r2SCAN+rVV10 with HSE06 band edges gives P-31m Li2ZrF6(10-10) on P212121 GeF2(101) a valence band offset Ev(film) − Ev(substrate) of -3.06 eV and a conduction band offset Ec(film) − Ec(substrate) of 0.778 eV.